First-principles data

Compound & Symmetry & Case & Method & Bethe-Salpeter exciton binding energy Eb of the first P 1s absorption peak [eV] & P K-edge linear dichroism [Mb] \\
\hline
Li3Bi5(PO4)6 & P1 & element: P, site: P3 & BSE on r2SCAN & -1.7 & 0.40 \\